DFT results

Within r²SCAN+rVV10, Ir₂CoS₅ (I4̄) (remark: the magnetic order is undecided) is found to have a maximum atomic magnetic moment μ_max of 2.06 μB, a spontaneous magnetization of 0.10 T, an abs(P(E_F)) of 53 % and an energy advantage of parallel spin alignment over the best alternative arrangement of -2 meV per magnetic atom.